Simulation summary

## rhombohedral Sc2ZnHfO6 (R3)
r2SCAN+D3(BJ) results
lowest q = 0 optical phonon frequency ν_opt (minus sign if imaginary): 114.9 1/cm
average high-frequency dielectric constant: 4.359
directionally averaged long-wavelength refractive index: 2.088
Δn (n_e − n_o): -0.074

## tetragonal Nb2Pd (I4/mcm), with the lattice vectors of Nb2Ni
r2SCAN results
lowest q = 0 optical phonon frequency ν_opt (minus sign if imaginary): 77.48 1/cm

## ZrV5 (Cmmm)
PET-OMat-S (machine-learned potential) results
lowest q = 0 optical phonon frequency ν_opt (minus sign if imaginary): 96.01 1/cm

## monoclinic Cu3Sn4 (C2/m), shear strain of +3.38% between the [100] and [010] directions
PET-OMat-S (machine-learned potential) results
lowest q = 0 optical phonon frequency ν_opt (minus sign if imaginary): 47.44 1/cm

## trigonal CdHgZnSe3 (P3m1)
PET-MAD-S 1.6 (machine-learned potential) results
lowest q = 0 optical phonon frequency ν_opt (minus sign if imaginary): 23.85 1/cm
average κ_L at 300 K: 0.948 W m⁻¹ K⁻¹
in-plane (⊥ c) lattice thermal conductivity at 300 K: 1.164 W m⁻¹ K⁻¹
c-axis lattice thermal conductivity at 300 K: 0.516 W m⁻¹ K⁻¹
average lattice thermal conductivity of the isotopically pure crystal at 300 K: 0.956 W m⁻¹ K⁻¹

## Ca3Al4Sn2 (P-62m)
PBEsol results
lowest q = 0 optical phonon frequency ν_opt (minus sign if imaginary): 100.1 1/cm
basal-plane resistivity due to electron-phonon scattering at 300 K: 33.57 μΩ cm
c-axis electron-phonon resistivity at 300 K: 17.71 μΩ cm
λ_ep: 0.403
conduction-electron mean free path at 300 K: 8.588 nm

## Ti2ZnN MAX phase
r2SCAN results
lowest q = 0 optical phonon frequency ν_opt (minus sign if imaginary): 85.44 1/cm

## MnPd2In (Fm-3m)
PBEsol results
lowest q = 0 optical phonon frequency ν_opt (minus sign if imaginary): 117.5 1/cm

## tetragonal Ga4BAs5 (I-4m2), uniaxial [100] strain of -1%
GFN1-xTB (tight binding) results
lowest q = 0 optical phonon frequency ν_opt (minus sign if imaginary): 42.36 1/cm

## InGaAl2Sb4 (P-42m)
PBEsol results
lowest q = 0 optical phonon frequency ν_opt (minus sign if imaginary): 41.50 1/cm

## tetragonal AgZr3 (I4/mmm)
HSE06 results
lowest q = 0 optical phonon frequency ν_opt (minus sign if imaginary): 67.05 1/cm

## cubic SrCaAuSb (F-43m)
r2SCAN results
lowest q = 0 optical phonon frequency ν_opt (minus sign if imaginary): 45.13 1/cm

## cubic HfCu3S4 (P-43m)
vdW-DF2 results
lowest q = 0 optical phonon frequency ν_opt (minus sign if imaginary): 55.49 1/cm

## orthorhombic Zr2VB4 (Immm), with the lattice vectors of Ta2VB4
PBEsol results
lowest q = 0 optical phonon frequency ν_opt (minus sign if imaginary): 202.5 1/cm

## La2Rh (R-3m)
optB88-vdW results
lowest q = 0 optical phonon frequency ν_opt (minus sign if imaginary): 78.42 1/cm

## NbPt2Cu (Pmmm)
PET-OMat-S (machine-learned potential) results
lowest q = 0 optical phonon frequency ν_opt (minus sign if imaginary): 93.50 1/cm

## tetragonal Ti3Pd5 (P4/mmm), (110) in-plane biaxial strain of -0.8%
r2SCAN results
lowest q = 0 optical phonon frequency ν_opt (minus sign if imaginary): 62.16 1/cm

## rhombohedral Ti2IrAl3 (R-3m)
PBEsol results
lowest q = 0 optical phonon frequency ν_opt (minus sign if imaginary): 95.33 1/cm

## tetragonal AgReO4 (I-4)
r2SCAN results
lowest q = 0 optical phonon frequency ν_opt (minus sign if imaginary): 33.60 1/cm

## orthorhombic In5GaP4Sb2 (C222), uniaxial [010] strain of +1%, laterally clamped
r2SCAN results
lowest q = 0 optical phonon frequency ν_opt (minus sign if imaginary): 47.28 1/cm

## rhombohedral Mg2HgZn2Te5 (R3m), pressure: 2 GPa
r2SCAN results
lowest q = 0 optical phonon frequency ν_opt (minus sign if imaginary): 15.20 1/cm

## orthorhombic La2TaNb3Rh4 (C222)
PBEsol results
lowest q = 0 optical phonon frequency ν_opt (minus sign if imaginary): 68.99 1/cm

## TiSi (Cmcm)
HSE06 results
lowest q = 0 optical phonon frequency ν_opt (minus sign if imaginary): 189.0 1/cm

## orthorhombic BaSr3Co2Pd2N2 (Fmmm), +1% equibiaxial strain in (010), other strain components zero
PET-MAD-S 1.6 (machine-learned potential) results
lowest q = 0 optical phonon frequency ν_opt (minus sign if imaginary): -44.31 1/cm

## tetragonal CaCdGa3 (I-4m2)
r2SCAN results
remark: doubtful
lowest q = 0 optical phonon frequency ν_opt (minus sign if imaginary): 59.30 1/cm

## Ru2PtPd (P4/mmm), on the lattice of Fe2PtPd
PBEsol results
lowest q = 0 optical phonon frequency ν_opt (minus sign if imaginary): 134.4 1/cm

## orthorhombic In3SbTe2 (Immm), pressure: 1 GPa
r2SCAN results
lowest q = 0 optical phonon frequency ν_opt (minus sign if imaginary): 49.69 1/cm

## hexagonal N (P63/mmc)
rVV10 results
lowest q = 0 optical phonon frequency ν_opt (minus sign if imaginary): -57.82 1/cm

## tetragonal AgCuAl4 (P4/mcc)
HSE06 results
lowest q = 0 optical phonon frequency ν_opt (minus sign if imaginary): 59.15 1/cm

## monoclinic Zn2Ge2P3Sb (C2), uniaxial [010] strain of -3.6%
HSE06 results
lowest q = 0 optical phonon frequency ν_opt (minus sign if imaginary): 80.98 1/cm

## rhombohedral Cd4SSe3 (R3m), (0001) in-plane biaxial strain of +2%
Stillinger-Weber (force field) results
lowest q = 0 optical phonon frequency ν_opt (minus sign if imaginary): 51.38 1/cm

## rhombohedral BeCd4S2Te3 (R3m)
PBEsol results
lowest q = 0 optical phonon frequency ν_opt (minus sign if imaginary): 20.02 1/cm